compound & symmetry & system & method & remark & result \\
\hline
wurtzite GaN(0001) film sandwiched between N-terminated VN(111) electrodes under short-circuit conditions & - & 8 cation planes thick, rock-salt VN strained to fit the film, abrupt single-domain model, at the interface that the polarization points toward & r2SCAN+rVV10 & not checked against measurements; an electrode reconstructed & distance from the film's outermost cations to the electrode's first plane 1.87 Å; buckling of the electrode's first plane 0.24 Å; Bader charge of the nearer half of the electrode -5.38 e/nm²; mean Bader charge of the film's outermost N -1.58 e; greatest height of the film's N beyond its outermost cations -0.58 Å \\
bare AlN(10-10) & - & surface N atom (bonded to 3 Al, and to Hf of the adsorbate; 0.1 Å above the adsorbate-free surface's top heavy atom) beside intact adsorbed Hf(NMe2)4, coverage 0.59 per nm² & r2SCAN+rVV10 & partly dissociated, with a bond stretched by over 18% & shortest bond length N-Al 1.83 Å; longest bond length N-Al 1.97 Å; bond length N-Hf (to the adsorbate) 2.32 Å \\
Si-C scission in Si(OH)3-CH2F by H3O⁺-mediated hydrolysis in water, modelling a low-k film before or after plasma exposure & - & 3 further explicit waters, etchant at 1 mol/L, an alternative to the lowest path found, associative path & PBE0-D3(BJ)/SMD//B3LYP-D4 & this method missed its lab check; probably too high, as the hydronium must stay beside the bond & Gibbs energy barrier at 25 °C (largest rise from the reactants or any minimum reached first) 192.0 kJ/mol \\
wurtzite GaN & P63mc & P_N-N_i complex, charge 0, spin 1/2, about Cs symmetry, nucleus: Ga with 4 N at 1.90 to 1.94 Å and 1 P at 2.67 Å, 2.67 Å from the atom with the most spin, mean of 2 alike & hybrid DFT (HSE06) & the isotropic part lacks core polarization & principal ⁶⁹Ga hyperfine value (smallest in size) 32.7 MHz; principal ⁶⁹Ga hyperfine value (middle in size) 35.0 MHz; principal ⁶⁹Ga hyperfine value (largest in size) 56.5 MHz \\
Si & Fd-3m & Si vacancy at a Frank partial of vacancy character, Burgers vector 1/3⟨111⟩, line along ⟨110⟩, fault plane (111), core structure: 5/7 ring, with every atom fourfold, one defect per 15.4 Å of line & HSE06 on r2SCAN geometries & not checked against measurements & transition level above the bulk valence band (0/-1, in the bulk) 0.79 eV; transition level above the bulk valence band (-1/-2, in the bulk) 0.94 eV \\
orthorhombic Hf0.5Zr0.5O2 slab between the (111) surfaces of two TiN electrodes & - & Si on Zr's site (2.1 Å into the orthorhombic Hf0.5Zr0.5O2 from the electrode's outer plane that the polarization points towards; nearest its centre are Si at 0.0 Å, O at 1.8 Å and Ti at 2.6 Å) in a stack & PBEsol on r2SCAN geometries & atoms' shifts narrowly missed their lab check; one small model of the interface; includes a wider rearrangement of the stack; atoms move off their sites; the stack's own moments are left out & initial-state Zr 3d binding-energy shift caused by the defect (one atom 3.3 Å from the defect's centre) -0.67 eV; initial-state N 1s binding-energy shift caused by the defect (one atom 3.4 Å from the defect's centre) 0.02 eV; initial-state Ti 2p binding-energy shift caused by the defect (one atom 3.5 Å from the defect's centre) -0.47 eV; initial-state O 1s binding-energy shift caused by the defect (one atom 3.6 Å from the defect's centre) -0.10 eV \\
m-ZrO2 & - & Ti_Zr-F_i complex, charge -2, spin 1/2, about C1 symmetry, nucleus: Zr with 7 O at 2.03 to 2.33 Å, 3.74 Å from the atom with the most spin & PBEsol on HSE06 geometries & not checked against measurements & quadrupole coupling eQVzz/h of ⁹¹Zr -33.8 MHz \\
OH-terminated α-cristobalite SiO2(101) with 4.9 single Si-OH groups per nm² & - & band of the antisymmetric Si-O stretch of O bonded to two Si (one mode per cell) at the reacting site before the step O-SiMe3* + Sn(NMe2)4 → O-Sn(NMe2)3* + SiMe3(NMe2) (earlier: SiMe3(NMe2) binds at O-H and loses NMe2 as HNMe2), 1.6 nm² cell & rev-vdW-DF2 & not checked against measurements & infrared intensity (per cell, field normal to the surface) 350 km/mol \\